Simulation summary

free-standing (001) slab of polar orthorhombic (Pca21) Hf₀.₅Zr₀.₅O₂ with 6 cation layers, each surface takes up 2 HF per 26 Å² cell, polar direction c, Hf and Zr ordered in alternate layers, face polarities refer to the film as cut / PBEsol on r2SCAN+rVV10 geometries (remark: not checked against measurements; the film left that phase as it relaxed, and what it became depends on the search; rough, as the bare film leaves this phase) / energy change from the bare film (per HF taken up, negative if favorable): -2.122 eV
free-standing (001) slab of polar orthorhombic (Pca21) HfO₂ with 6 cation layers, P ∥ c, 2 H₂O(ads) per face and 1 H⁺ transferred (+ face → − face) per 26 Å² cell / r2SCAN+rVV10 (remark: not checked against measurements; rough, as the bare film leaves this phase) / energy change from the bare film (per cell, taking up H2O, negative if favorable): -6.779 eV
free-standing (011) slab of polar orthorhombic (Pca21) ZrO₂ with 8 cation layers, polar direction c, O → 2 F exchanges at a density of 1 per 38 Å² per surface, face signs follow the as-cut polarization / LDA on r2SCAN+rVV10 geometries (remark: not checked against measurements; the film left that phase as it relaxed, and what it became depends on the search; rough, as the bare film leaves this phase) / energy change from the bare film (per O replaced by 2 F, taking up HF and giving off H2O, negative if favorable): -2.224 eV
(0001)-cut slab of B4 (wurtzite, P63mc) AlN with 3 cationic layers and vacuum on both sides, 2×2 surface unit cell (33 Å²) with 3 each of OH⁻ and H⁺ adsorbed on the positive and negative sides, respectively / LDA on r2SCAN+rVV10 geometries (remark: not checked against measurements; rough, as the bare film leaves this phase) / energy change from the bare film (per pair of charges put on the faces, taking up H2O, negative if favorable): -2.941 eV
(0001)-cut slab of B4 (wurtzite, P63mc) GaN with 4 cationic layers and vacuum on both sides, 3 each of F⁻ and H⁺ adsorbed on the positive and negative surfaces, respectively, per 2×2 cell of 35 Å² / PBEsol on r2SCAN+rVV10 geometries (remark: not checked against measurements; rough, as the bare film leaves this phase) / energy change from the bare film (per pair of charges put on the faces, taking up HF, negative if favorable): -3.106 eV